ordered In0.5Ga0.5As (R-3m); DFT (LDA); density of states within about 0.2 eV of the Fermi level 0.552 states/eV per atom; mean Fermi velocity 7.849 10⁵ m/s
Hf2ZrTiN2 (Amm2); MS-PBEl; density of states within about 0.2 eV of the Fermi level 0.432 states/eV per atom
LaFe2PN (Cmcm), (100) surface, 7.5 Å film; AM05; density of states within about 0.2 eV of the Fermi level 0.953 states/eV per atom
Mn2Ga2Si (P-3m1), (0001) slab, d_slab = 14.9 Å; MS-B86bl; density of states within about 0.2 eV of the Fermi level 0.507 states/eV per atom; spin polarisation near the Fermi level -44.43 %; largest spin moment on one atom 3.257 μB